With PET-MAD-S 1.6 (machine-learned potential), we obtain for hexagonal V$_{4}$GaGeC$_{2}$ (P-6m2, no. 187) a lowest ω$_{opt}$(Γ) (< 0 if imaginary) of 101.6 cm⁻¹.

With MACE-MPA-0 (machine-learned potential), we obtain for tetragonal LaZr$_{2}$Ga$_{2}$ (I4/mmm, no. 139) a lowest ω$_{opt}$(Γ) (< 0 if imaginary) of -38.16 cm⁻¹.

Calculations on orthorhombic TaW$_{2}$Mo (Imm2, no. 44) with PBEsol yield a lowest ω$_{opt}$(Γ) (< 0 if imaginary) of 151.3 cm⁻¹.

With PBEsol, we obtain for monoclinic InGaSSe (P2/m, no. 10) a lowest ω$_{opt}$(Γ) (< 0 if imaginary) of 41.55 cm⁻¹.

With PBEsol, we obtain for Sr2MgPt2Sn3 (Cm) a lowest ω$_{opt}$(Γ) (< 0 if imaginary) of 67.49 cm⁻¹.

Calculations on monoclinic HfZrS$_{2}$Te$_{2}$ (P2/m, no. 10) with MACE-MPA-0+D3(BJ) (machine-learned potential) yield a lowest ω$_{opt}$(Γ) (< 0 if imaginary) of 51.53 cm⁻¹.

Calculations on CuSnSb2 (I-42d) with PET-OMAD-S (machine-learned potential) yield a lowest ω$_{opt}$(Γ) (< 0 if imaginary) of 34.80 cm⁻¹.

Calculations on TiVRuSn (F-43m) with MACE-MPA-0 (machine-learned potential) yield a lowest ω$_{opt}$(Γ) (< 0 if imaginary) of 171.5 cm⁻¹.

With PET-OMat-S+D3(BJ) (machine-learned potential), we obtain for orthorhombic Ca$_{2}$MgSbBi (Cmc2$_{1}$, no. 36) a lowest ω$_{opt}$(Γ) (< 0 if imaginary) of 39.81 cm⁻¹.

Calculations on monoclinic Pb$_{5}$HgTe$_{6}$ (C2/m, no. 12) with PBEsol yield a lowest ω$_{opt}$(Γ) (< 0 if imaginary) of 14.40 cm⁻¹.

Calculations on orthorhombic SrCo$_{2}$GeN (Cmcm, no. 63) with PET-OMat-S (machine-learned potential) yield a lowest ω$_{opt}$(Γ) (< 0 if imaginary) of 115.0 cm⁻¹.

With PBEsol, we obtain for cubic Co$_{2}$ZnSi (Fm-3m, no. 225) a lowest ω$_{opt}$(Γ) (< 0 if imaginary) of 232.5 cm⁻¹.

With SevenNet-0 (machine-learned potential), we obtain for monoclinic Pb$_{3}$CdSSe$_{3}$ (Cm, no. 8) a lowest ω$_{opt}$(Γ) (< 0 if imaginary) of 16.60 cm⁻¹.

With PBEsol, we obtain for orthorhombic AuCu$_{4}$ (Immm, no. 71) a lowest ω$_{opt}$(Γ) (< 0 if imaginary) of 80.29 cm⁻¹.

With PET-OMat-S (machine-learned potential), we obtain for tetragonal CaIr$_{4}$Si$_{2}$ (P4$_{2}$/mnm, no. 136) a lowest ω$_{opt}$(Γ) (< 0 if imaginary) of 63.26 cm⁻¹.

With PBEsol, we obtain for hexagonal Nb$_{2}$CoNi$_{3}$ (P6$_{3}$/mmc, no. 194) a lowest ω$_{opt}$(Γ) (< 0 if imaginary) of 72.22 cm⁻¹.

With MEAM (force field), we obtain for FeNi4 (C2/m) a lowest ω$_{opt}$(Γ) (< 0 if imaginary) of 148.6 cm⁻¹.

With MACE-MPA-0 (machine-learned potential), we obtain for hexagonal Mo$_{3}$Ru$_{2}$Ni (P-6m2, no. 187) a lowest ω$_{opt}$(Γ) (< 0 if imaginary) of 56.84 cm⁻¹.

With PET-OMAD-S (machine-learned potential), we obtain for HfTaAu (P4/nmm) a lowest ω$_{opt}$(Γ) (< 0 if imaginary) of 67.99 cm⁻¹.

With SevenNet-0 (machine-learned potential), we obtain for tetragonal Mn$_{2}$FeCo (I-4m2, no. 119) a lowest ω$_{opt}$(Γ) (< 0 if imaginary) of 123.2 cm⁻¹.

Calculations on monoclinic LaScNiS$_{3}$ (P2$_{1}$/m, no. 11) with PBEsol yield a lowest ω$_{opt}$(Γ) (< 0 if imaginary) of 71.42 cm⁻¹.

With PET-OMat-S (machine-learned potential), we obtain for orthorhombic MnNi$_{5}$Zn$_{6}$ (Immm, no. 71) a lowest ω$_{opt}$(Γ) (< 0 if imaginary) of 101.9 cm⁻¹.

With PBEsol, we obtain for In4GaAs3Sb2 (R3m) a lowest ω$_{opt}$(Γ) (< 0 if imaginary) of 25.92 cm⁻¹.

Calculations on cubic MgRhNiIn (F-43m, no. 216) with PET-OMat-S (machine-learned potential) yield a lowest ω$_{opt}$(Γ) (< 0 if imaginary) of 137.1 cm⁻¹.